We ran r2SCAN on a ScGa7N8(010) slab (space group Cm) and found that its γ_surf is 2.40 J m-2.
When the (010) surface of CoFe2N3 (space group Imm2) is calculated with r2SCAN, the γ_surf is 1.51 J m-2.
We ran r2SCAN on the (021) surface of MnFeGe2 (space group P21) and found that its γ_surf is 1.02 J m-2.
We ran r2SCAN on a Ca2Tm5S8(110) slab (space group I4/mmm) and found that its γ_surf is 0.62 J m-2.
When a LiMg2SbP(110) slab (space group Immm) is calculated with r²SCAN+rVV10, the γ_surf is 0.54 J m-2.
When the (110) surface of B2 PdCu (space group Pm-3m) is calculated with r2SCAN, the γ_surf is 1.64 J m-2.
We ran r²SCAN+rVV10 on a ScSb3Te6(0001) slab (space group R-3m) and found that its γ_surf is 0.15 J m-2.
We ran r2SCAN on a Nd2Zn6Ge3(10-10) slab (space group P-62m) and found that its γ_surf is 1.15 J m-2.
We ran r²SCAN+rVV10 on a Na4CoGa3O8(01-12) slab (space group R-3m) (spin polarization neglected) and found that its γ_surf is 1.00 J m-2.
When the (001) surface of MnNiSn (space group Cmcm) is calculated with r2SCAN, the γ_surf is 1.12 J m-2.
We ran r2SCAN on a TiSiC2(10-15) slab (space group P3m1) (remark: may be polar) and found that its γ_surf is 2.28 J m-2.
When a BaHfSe3(10-13) slab (space group P63/mmc) is calculated with r²SCAN+U (remark: perhaps lowered by a distortion), the γ_surf is 0.50 J m-2.
We ran r²SCAN+rVV10 on the (100) surface of InSn2Br5 (space group I4/mcm) and found that its γ_surf is 0.24 J m-2.
When the (110) surface of Sc8MgRu12Sn3 (space group I4/mmm) is calculated with r2SCAN, the γ_surf is 2.00 J m-2.
When a G-Pr2Si2O7(10-3) slab is calculated with r2SCAN (remark: perhaps lowered by a distortion), the γ_surf is 1.07 J m-2.
We ran r²SCAN+rVV10 on a LiVO3(01-12) slab (space group R3c) and found that its γ_surf is 0.96 J m-2.
We ran r2SCAN on a La2TiIr4Si3(112) slab (space group P-4m2) and found that its γ_surf is 1.56 J m-2.
We ran r2SCAN on a Sc4HO3(310) slab (space group Pm-3m) and found that its γ_surf is 1.25 J m-2.
We ran r²SCAN+rVV10 on a KSbSeS(010) slab (space group Cc) and found that its γ_surf is 0.22 J m-2.
When the (0001) surface of YMg3As3 (space group R-3) is calculated with r2SCAN, the γ_surf is 0.69 J m-2.
When a LiLa3Y3Al3Se14(011) slab (space group P1) is calculated with r²SCAN+rVV10, the γ_surf is 0.70 J m-2.
We ran r2SCAN on a CaPb5(061) slab (space group Cmmm) and found that its γ_surf is 0.37 J m-2.
When a Gd2CoIrB4(120) slab (space group Pmn21) is calculated with r²SCAN+rVV10, the γ_surf is 2.20 J m-2.
When the (021) surface of YTcRu (space group Cmcm) is calculated with r2SCAN, the γ_surf is 2.04 J m-2.